Calculated properties

| formula | symmetry | theory | result |
|---|---|---|---|
| Ba2CeFeO6 | Fm-3m | HSE06 hybrid DFT | calculated bandgap Eg for a single spin orientation 3.54 eV |
| LaAg2Al2 | P4/nmm | r2SCAN meta-GGA | formation energy from the elements -0.38 eV atom⁻¹ |
| monoclinic yttrium orthoborate | - | r2SCAN meta-GGA | mean Bader basin volume V_Bader of Y 12.1 Å3; mean Bader basin volume V_Bader of B 1.2 Å3; mean Bader basin volume V_Bader of O 13.7 Å3 |
| Ta4GeC2As | P-6m2 | r2SCAN meta-GGA | principal component of the electric field gradient at the arsenic site -1.07 ×10²¹ V/m²; As-site field-gradient asymmetry parameter 0.00; unsigned quadrupole coupling constant (QCC) of As 8.01 MHz; frequency of the uppermost As NQR line 4.00 MHz |
| Cs2CrP3O10 | P2_1/c | r2SCAN+U | average Cs Bader charge 0.92 e; average Cr Bader charge 2.01 e; average P Bader charge 3.86 e; average O Bader charge -1.54 e |
| Ac2AgOsO8 | P-1 | r2SCAN meta-GGA | Ag 4d PDOS per atom integrated over occupied states 9.2; centroid of the occupied Ag 4d PDOS (EF = 0) -4.53 eV; Ac 6d PDOS per atom integrated over occupied states 1.0; centroid of the occupied Ac 6d PDOS (EF = 0) -3.60 eV; Ac 5f PDOS per atom integrated over occupied states 0.4; centroid of the occupied Ac 5f PDOS (EF = 0) -3.03 eV |
| Sr2Pd2Ag3 | C2/m | r2SCAN meta-GGA | minimum Pd–Pd interatomic distance 2.71 Å; shortest Pd–Ag bond length 2.74 Å; minimum Ag–Ag interatomic distance 2.80 Å; shortest Sr–Pd bond length 2.99 Å |
| cubic Laves phase GdIr2 | - | r2SCAN meta-GGA | average Gd Bader charge 1.58 e; average Ir Bader charge -0.79 e |
| IrTeSe2 | P1 | r2SCAN meta-GGA | free-carrier plasma frequency 0.38 eV; root-mean-square Fermi velocity 2.19 ×10⁵ m/s; figure of merit ρ0λ 810 ×10⁻¹⁶ Ω m²; lowest free-carrier plasma energy 0.18 eV; highest plasma frequency ωp in any direction 0.50 eV; resistivity–mean free path product along the best axis 514 ×10⁻¹⁶ Ω m² |
| Sr2ScF7 | P21/c | r2SCAN meta-GGA | average Sr Bader charge 1.74 e; average Sc Bader charge 2.24 e; average F Bader charge -0.82 e |
| YFe2Ni | R-3m | r2SCAN meta-GGA | mean Bader basin volume V_Bader of Y 14.9 Å3; mean Bader basin volume V_Bader of Fe 15.4 Å3; mean Bader basin volume V_Bader of Ni 15.8 Å3 |
| Sc2AgAu2Zn3 | P-4m2 | r2SCAN meta-GGA | free-carrier plasma frequency 4.92 eV; root-mean-square Fermi velocity 5.70 ×10⁵ m/s; figure of merit ρ0λ 12.6 ×10⁻¹⁶ Ω m²; lowest free-carrier plasma energy 4.79 eV; highest plasma frequency ωp in any direction 4.98 eV; resistivity–mean free path product along the best axis 12.2 ×10⁻¹⁶ Ω m² |